First-principles data

Calculations on a 2D sheet of GeSb2Se4 (parallel-stacked bilayer, Se on top of Se) with DFT-HSE06 yield a computed band gap of 0.0 eV.

With DFT-HSE06, we obtain for tetragonal Ti2CoAl2 (I4mm) a computed band gap of 0.0 eV.

With DFT-r2SCAN, we obtain for MoCoIr2 (P4/mmm) a computed band gap of 0.0 eV.

With DFT-PBEsol, we obtain for orthorhombic CuAsSe (Pnma) a computed band gap of 0.0 eV.

Calculations on orthorhombic Nb5V5Pd2 (Pmmm) ((1,1) superlattice) with DFT-r2SCAN yield a computed band gap of 0.0 eV.

Calculations on orthorhombic ZrSn (Cmcm) with DFT-r2SCAN yield a computed band gap of 0.0 eV.

Calculations on orthorhombic VNi3 (Pmmn) with TM yield a computed band gap of 0.0 eV.

With DFT (LDA), we obtain for Pb2CdSe3 (Immm) a computed band gap of 0.2 eV.

With DFT-HSE06, we obtain for CdAlPd2 (Fm-3m) a computed band gap of 0.0 eV.

Calculations on tetragonal W2RhCo (P4/mmm) with DFT-HSE06 yield a computed band gap of 0.0 eV.

With r²SCAN+D3(BJ), we obtain for monoclinic HfTaO4 (P2/m) a computed band gap of 0.0 eV.

With DFT-PBEsol, we obtain for triclinic RbKH2S2O6 (P-1) ((2,2) superlattice) a computed band gap of 4.7 eV.

With r²SCAN+rVV10, we obtain for a 2D sheet of Te2Se (bilayer, parallel stacking, Te over Se) a computed band gap of 0.4 eV.

Calculations on monoclinic BaSrSe4Te2 (P2_1) ((2,2) superlattice) with TASK yield a computed band gap of 1.6 eV.

Calculations on orthorhombic ScAlN2 (Pmc2_1) with DFT-HSE06 yield a computed band gap of 2.9 eV.

In the lab, Ag (phase not stated) shows a band gap of 0 eV (a metal, no gap). Calculations on hcp Ag (P6_3/mmc) with DFT-PBEsol yield a computed band gap of 0.0 eV.

With DFT-r2SCAN, we obtain for monoclinic Ni3Au (C2/m) a computed band gap of 0.0 eV.

With DFT-r2SCAN, we obtain for triclinic Cu2InAlS2Se2 (P1) a computed band gap of 0.9 eV.

With DFT-r2SCAN, we obtain for tetragonal Cr6CoRh (P-4m2) ((2,2) superlattice) (remark: doubtful) a computed band gap of 0.0 eV.

With MVS, we obtain for tetragonal Cu2AlFeS4 (I-4) a computed band gap of 0.0 eV.

With DFT-HSE06, we obtain for monoclinic K4ZnCdPbSn (Cm) a computed band gap of 0.4 eV.

When Zr3Sn (A15, Pm-3n) is measured, the band gap is 0 eV (a metal, no gap). Calculations on hexagonal Zr3Sn (P6_3/mmc) with DFT-r2SCAN yield a computed band gap of 0.0 eV.

Calculations on YLuGe2 (Pbcm) (2 + 2 superlattice) with r²SCAN+SOC yield a computed band gap of 0.0 eV.

With DFT-HSE06, we obtain for tetragonal LaAuIn3 (I4mm) a computed band gap of 0.0 eV.

With DFT-r2SCAN, we obtain for trigonal VMo2 (P-3m1) a computed band gap of 0.0 eV.

Calculations on hexagonal Co10CuPd (P-6m2) ((1,1) superlattice) with PBEsol+DMFT yield a computed band gap of 0.0 eV.

Calculations on monoclinic AgAlGaS3Br (Cm) ((1,1) superlattice) with DFT (LDA) yield a computed band gap of 1.3 eV.

Calculations on monoclinic BaSrAg4Al2 (C2/m) ((2,2) superlattice) with DFT-PBEsol yield a computed band gap of 0.0 eV.

With HISS, we obtain for tetragonal K2BrCl (P4/mmm) ((1,1) superlattice) a computed band gap of 6.5 eV.

With TASK, we obtain for tetragonal ZrTiSi2O8 (I-4m2) ((1,1) superlattice) a computed band gap of 3.4 eV.

With DFT-r2SCAN, we obtain for HfTiAg2 (P21/m) (2 + 2 superlattice) a computed band gap of 0.0 eV.

With r²SCAN+rVV10, we obtain for a 2D sheet of SnAt2 (bilayer, parallel stacking, At over Sn) a computed band gap of 1.6 eV.